First-principles data

At the r2SCAN level, the (150) facet of In5AuSr2 in Cmcm, #63 shows a work function φ of 3.71 eV. According to r2SCAN, the (30-31) facet of Sn2Rh3Ba in P6/mmm, #191 has a work function φ of 3.41 eV.